Calculations on a neutral Mg vacancy (next to 1 Hf, 5 Mg and 8 Ni) in Mg3HfNi4 (P4/mmm) (32-atom cell) with r2SCAN yield an average nearest-neighbor outward relaxation at the defect site of -0.094 angstrom and a maximum host-atom displacement of 0.261 angstrom.
With r2SCAN, we obtain for the point defect Va_K^{×} in KBr3 (R-3m, No. 166) (32-atom host supercell) an average nearest-neighbor outward relaxation at the defect site of -0.082 angstrom and a maximum host-atom displacement of 0.084 angstrom.
Calculations on the point defect Va_C^{×} in RbLaSiC4N8 (I-4, No. 82) (30-atom host supercell) with HSE06 yield an average nearest-neighbor outward relaxation at the defect site of -0.605 angstrom and a maximum host-atom displacement of 1.151 angstrom.
Calculations on a neutral Si vacancy (site 1 of 3) in Ti4Pt4GeSi3 (R3m) (36-atom cell) with r2SCAN yield an average nearest-neighbor outward relaxation at the defect site of 0.080 angstrom and a maximum host-atom displacement of 0.086 angstrom.
Calculations on the point defect Al_Pt^{×} in Mo6PtAl (P-4m2, No. 115) (32-atom host supercell) with r2SCAN yield an average nearest-neighbor outward relaxation at the defect site of -0.019 angstrom and a maximum host-atom displacement of 0.029 angstrom.
Calculations on the point defect Va_Cl^{×} (3-fold site) in K4W2OCl10 (I4/mmm, No. 139) (34-atom host supercell) with r2SCAN yield an average nearest-neighbor outward relaxation at the defect site of 0.078 angstrom and a maximum host-atom displacement of 3.035 angstrom.
With PBEsol, we obtain for a neutral As-on-Ga antisite (site 2 of 7) in Ga7P2As4Sb (Cm) (42-atom cell) an average nearest-neighbor outward relaxation at the defect site of 0.122 angstrom and a maximum host-atom displacement of 0.156 angstrom.
Calculations on the point defect Va_O^{×} in Y4O (Pm-3m, No. 221) (35-atom host supercell) with r2SCAN yield an average nearest-neighbor outward relaxation at the defect site of 0.212 angstrom and a maximum host-atom displacement of 0.215 angstrom.
Calculations on the point defect Va_Cu^{×} in CsK2Cu3Sb2 (R-3m, No. 166) (32-atom host supercell) with r2SCAN yield an average nearest-neighbor outward relaxation at the defect site of -0.157 angstrom and a maximum host-atom displacement of 0.391 angstrom.
Calculations on the point defect Va_Sb^{×} (site 3 of 5) in Ga4AlSb5 (Cm, No. 8) (30-atom host supercell) with PBEsol yield an average nearest-neighbor outward relaxation at the defect site of -0.523 angstrom and a maximum host-atom displacement of 0.888 angstrom.
Calculations on the point defect Va_Cs^{×} in Cs2MnCl6 (Fm-3m, No. 225) (36-atom host supercell) with r2SCAN yield an average nearest-neighbor outward relaxation at the defect site of 0.024 angstrom and a maximum host-atom displacement of 0.036 angstrom.
Calculations on the point defect Va_In^{×} (site 3 of 3) in In3GaAl4As8 (Cm, No. 8) (32-atom host supercell) with r2SCAN yield an average nearest-neighbor outward relaxation at the defect site of -0.139 angstrom and a maximum host-atom displacement of 0.286 angstrom.
Calculations on a neutral Pb vacancy in K4PbF6 (R-3c) (44-atom cell) with PBEsol yield an average nearest-neighbor outward relaxation at the defect site of 0.155 angstrom and a maximum host-atom displacement of 0.670 angstrom.
With r2SCAN, we obtain for the point defect Rh_Ge^{×} in Sr2RuRhGe2 (P-4m2, No. 115) (24-atom host supercell) an average nearest-neighbor outward relaxation at the defect site of -0.005 angstrom and a maximum host-atom displacement of 0.110 angstrom.
With r2SCAN, we obtain for the point defect Va_Ca^{×} in Ca2AgCu3Sn4 (P-4m2, No. 115) (30-atom host supercell) an average nearest-neighbor outward relaxation at the defect site of -0.004 angstrom and a maximum host-atom displacement of 0.132 angstrom.
With r2SCAN, we obtain for the point defect Va_In^{×} (next to 1 Hf, 4 In and 7 Ti) in HfTi5In6 (Immm, No. 71) (36-atom host supercell) an average nearest-neighbor outward relaxation at the defect site of -0.036 angstrom and a maximum host-atom displacement of 0.142 angstrom.
With PBEsol, we obtain for a neutral Br vacancy (4-fold site) in KLiBr2 (Cmcm) (32-atom cell) an average nearest-neighbor outward relaxation at the defect site of -0.111 angstrom and a maximum host-atom displacement of 0.127 angstrom.
With r2SCAN, we obtain for the point defect Va_Mn^{×} in MnAl2 (Fddd, No. 70) (24-atom host supercell) an average nearest-neighbor outward relaxation at the defect site of -0.040 angstrom and a maximum host-atom displacement of 0.103 angstrom.
Calculations on the point defect Va_Ni^{×} (next to 8 Al, 4 Ni and 2 Ru) in Ti2Ru3Ni2Al3 (P4mm, No. 99) (40-atom host supercell) with r2SCAN yield an average nearest-neighbor outward relaxation at the defect site of -0.003 angstrom and a maximum host-atom displacement of 0.029 angstrom.
Calculations on the point defect Va_Nb^{×} in TiNbZn4 (F-43m, No. 216) (24-atom host supercell) with r2SCAN yield an average nearest-neighbor outward relaxation at the defect site of 0.015 angstrom and a maximum host-atom displacement of 0.028 angstrom.
With r2SCAN, we obtain for the point defect Va_Al^{×} in LaPd2Al3 (P6/mmm, No. 191) (36-atom host supercell) an average nearest-neighbor outward relaxation at the defect site of -0.005 angstrom and a maximum host-atom displacement of 0.055 angstrom.
With r2SCAN+D3(BJ), we obtain for the point defect S_Pt^{×} (site 2 of 4) in Pt4S4Se3Te (Pm, No. 6) (24-atom host supercell) an average nearest-neighbor outward relaxation at the defect site of 0.087 angstrom and a maximum host-atom displacement of 0.153 angstrom.
Calculations on the point defect Va_O^{×} (site 2 of 2) in Ca2VO3 (Immm, No. 71) (36-atom host supercell) with r2SCAN yield an average nearest-neighbor outward relaxation at the defect site of 0.017 angstrom and a maximum host-atom displacement of 0.060 angstrom.
With r2SCAN, we obtain for the point defect Va_As^{×} (site 1 of 4) in Ga6AlP3As4 (Cm, No. 8) (42-atom host supercell) an average nearest-neighbor outward relaxation at the defect site of -0.245 angstrom and a maximum host-atom displacement of 0.389 angstrom.